Simulation summary

Rb2KNb3O9 [P3m1] | hybrid DFT (HSE06) | E_mix (ref. KNbO3 and RbNbO3, both R3m) 2.375 meV/atom